Relaxed structures from a DFT study of NiAl (Pm-3m); in uniaxial strain normal to (110)

They can include metastable forms, forms that only their symmetry keeps from distorting, and reference structures, such as a clean host or a free molecule. Many lattices were held, and may come from another functional.

The crystal (NiAl), relaxed in r2SCAN with its uniaxial tensile strain held at 1.2% and no other strain:
{"group": "Cmmm", "cell": {"a": 4.045, "b": 4.094, "c": 2.86}, "sites": [["Al", "2c", 0, 0.5, 0.5], ["Ni", "2a", 0, 0, 0]]}

The crystal (NiAl), relaxed in r2SCAN with its uniaxial tensile strain held at 3% and no other strain:
{"group": "Cmmm", "cell": {"a": 4.045, "b": 4.167, "c": 2.86}, "sites": [["Al", "2c", 0, 0.5, 0.5], ["Ni", "2a", 0, 0, 0]]}

The crystal (NiAl), relaxed in r2SCAN with its uniaxial tensile strain held at 6% and no other strain:
{"group": "Cmmm", "cell": {"a": 4.045, "b": 4.288, "c": 2.86}, "sites": [["Al", "2c", 0, 0.5, 0.5], ["Ni", "2a", 0, 0, 0]]}

The crystal (NiAl), relaxed in r2SCAN with its uniaxial tensile strain held at 9% and no other strain:
{"group": "Cmmm", "cell": {"a": 4.045, "b": 4.409, "c": 2.86}, "sites": [["Al", "2c", 0, 0.5, 0.5], ["Ni", "2a", 0, 0, 0]]}

The crystal (NiAl), relaxed in r2SCAN with its uniaxial tensile strain held at 12% and no other strain:
{"group": "Cmmm", "cell": {"a": 4.045, "b": 4.531, "c": 2.86}, "sites": [["Al", "2c", 0, 0.5, 0.5], ["Ni", "2a", 0, 0, 0]]}

The crystal (NiAl), relaxed in r2SCAN with its uniaxial tensile strain held at 15% and no other strain:
{"group": "Cmmm", "cell": {"a": 4.045, "b": 4.652, "c": 2.86}, "sites": [["Al", "2c", 0, 0.5, 0.5], ["Ni", "2a", 0, 0, 0]]}

The crystal (NiAl), relaxed in r2SCAN with its uniaxial tensile strain held at 18% and no other strain:
{"group": "Cmmm", "cell": {"a": 4.045, "b": 4.773, "c": 2.86}, "sites": [["Al", "2c", 0, 0.5, 0.5], ["Ni", "2a", 0, 0, 0]]}

The crystal (NiAl), relaxed in r2SCAN with its uniaxial tensile strain held at 21% and no other strain:
{"group": "Cmmm", "cell": {"a": 4.045, "b": 4.895, "c": 2.86}, "sites": [["Al", "2c", 0, 0.5, 0.5], ["Ni", "2a", 0, 0, 0]]}

The crystal (NiAl), relaxed in r2SCAN with its uniaxial tensile strain held at 24% and no other strain:
{"group": "Cmmm", "cell": {"a": 4.045, "b": 5.016, "c": 2.86}, "sites": [["Al", "2c", 0, 0.5, 0.5], ["Ni", "2a", 0, 0, 0]]}

The crystal (NiAl), relaxed in r2SCAN with its uniaxial tensile strain held at 27% and no other strain:
{"group": "Cmmm", "cell": {"a": 4.045, "b": 5.137, "c": 2.86}, "sites": [["Al", "2c", 0, 0.5, 0.5], ["Ni", "2a", 0, 0, 0]]}

The crystal (NiAl), relaxed in PBEsol with its uniaxial tensile strain held at 1.2% and no other strain:
{"group": "Cmmm", "cell": {"a": 4.051, "b": 4.099, "c": 2.864}, "sites": [["Al", "2c", 0, 0.5, 0.5], ["Ni", "2a", 0, 0, 0]]}

The crystal (NiAl), relaxed in PBEsol with its uniaxial tensile strain held at 3% and no other strain:
{"group": "Cmmm", "cell": {"a": 4.051, "b": 4.172, "c": 2.864}, "sites": [["Al", "2c", 0, 0.5, 0.5], ["Ni", "2a", 0, 0, 0]]}

The crystal (NiAl), relaxed in PBEsol with its uniaxial tensile strain held at 6% and no other strain:
{"group": "Cmmm", "cell": {"a": 4.051, "b": 4.294, "c": 2.864}, "sites": [["Al", "2c", 0, 0.5, 0.5], ["Ni", "2a", 0, 0, 0]]}

The crystal (NiAl), relaxed in PBEsol with its uniaxial tensile strain held at 9% and no other strain:
{"group": "Cmmm", "cell": {"a": 4.051, "b": 4.415, "c": 2.864}, "sites": [["Al", "2c", 0, 0.5, 0.5], ["Ni", "2a", 0, 0, 0]]}

The crystal (NiAl), relaxed in PBEsol with its uniaxial tensile strain held at 12% and no other strain:
{"group": "Cmmm", "cell": {"a": 4.051, "b": 4.537, "c": 2.864}, "sites": [["Al", "2c", 0, 0.5, 0.5], ["Ni", "2a", 0, 0, 0]]}

The crystal (NiAl), relaxed in PBEsol with its uniaxial tensile strain held at 15% and no other strain:
{"group": "Cmmm", "cell": {"a": 4.051, "b": 4.658, "c": 2.864}, "sites": [["Al", "2c", 0, 0.5, 0.5], ["Ni", "2a", 0, 0, 0]]}

The crystal (NiAl), relaxed in PBEsol with its uniaxial tensile strain held at 18% and no other strain:
{"group": "Cmmm", "cell": {"a": 4.051, "b": 4.78, "c": 2.864}, "sites": [["Al", "2c", 0, 0.5, 0.5], ["Ni", "2a", 0, 0, 0]]}

The crystal (NiAl), relaxed in PBEsol with its uniaxial tensile strain held at 21% and no other strain:
{"group": "Cmmm", "cell": {"a": 4.051, "b": 4.901, "c": 2.864}, "sites": [["Al", "2c", 0, 0.5, 0.5], ["Ni", "2a", 0, 0, 0]]}

The crystal (NiAl), relaxed in PBEsol with its uniaxial tensile strain held at 24% and no other strain:
{"group": "Cmmm", "cell": {"a": 4.051, "b": 5.023, "c": 2.864}, "sites": [["Al", "2c", 0, 0.5, 0.5], ["Ni", "2a", 0, 0, 0]]}

The crystal (NiAl), relaxed in PBEsol with its uniaxial tensile strain held at 27% and no other strain:
{"group": "Cmmm", "cell": {"a": 4.051, "b": 5.144, "c": 2.864}, "sites": [["Al", "2c", 0, 0.5, 0.5], ["Ni", "2a", 0, 0, 0]]}

The crystal (NiAl), relaxed in RPBE with its uniaxial tensile strain held at 1.2% and no other strain:
{"group": "Cmmm", "cell": {"a": 4.124, "b": 4.173, "c": 2.916}, "sites": [["Al", "2c", 0, 0.5, 0.5], ["Ni", "2a", 0, 0, 0]]}

The crystal (NiAl), relaxed in RPBE with its uniaxial tensile strain held at 3% and no other strain:
{"group": "Cmmm", "cell": {"a": 4.124, "b": 4.247, "c": 2.916}, "sites": [["Al", "2c", 0, 0.5, 0.5], ["Ni", "2a", 0, 0, 0]]}

The crystal (NiAl), relaxed in RPBE with its uniaxial tensile strain held at 6% and no other strain:
{"group": "Cmmm", "cell": {"a": 4.124, "b": 4.371, "c": 2.916}, "sites": [["Al", "2c", 0, 0.5, 0.5], ["Ni", "2a", 0, 0, 0]]}

The crystal (NiAl), relaxed in RPBE with its uniaxial tensile strain held at 9% and no other strain:
{"group": "Cmmm", "cell": {"a": 4.124, "b": 4.495, "c": 2.916}, "sites": [["Al", "2c", 0, 0.5, 0.5], ["Ni", "2a", 0, 0, 0]]}

The crystal (NiAl), relaxed in RPBE with its uniaxial tensile strain held at 12% and no other strain:
{"group": "Cmmm", "cell": {"a": 4.124, "b": 4.618, "c": 2.916}, "sites": [["Al", "2c", 0, 0.5, 0.5], ["Ni", "2a", 0, 0, 0]]}

The crystal (NiAl), relaxed in RPBE with its uniaxial tensile strain held at 15% and no other strain:
{"group": "Cmmm", "cell": {"a": 4.124, "b": 4.742, "c": 2.916}, "sites": [["Al", "2c", 0, 0.5, 0.5], ["Ni", "2a", 0, 0, 0]]}

The crystal (NiAl), relaxed in RPBE with its uniaxial tensile strain held at 18% and no other strain:
{"group": "Cmmm", "cell": {"a": 4.124, "b": 4.866, "c": 2.916}, "sites": [["Al", "2c", 0, 0.5, 0.5], ["Ni", "2a", 0, 0, 0]]}

The crystal (NiAl), relaxed in RPBE with its uniaxial tensile strain held at 21% and no other strain:
{"group": "Cmmm", "cell": {"a": 4.124, "b": 4.989, "c": 2.916}, "sites": [["Al", "2c", 0, 0.5, 0.5], ["Ni", "2a", 0, 0, 0]]}

The crystal (NiAl), relaxed in RPBE with its uniaxial tensile strain held at 24% and no other strain:
{"group": "Cmmm", "cell": {"a": 4.124, "b": 5.113, "c": 2.916}, "sites": [["Al", "2c", 0, 0.5, 0.5], ["Ni", "2a", 0, 0, 0]]}
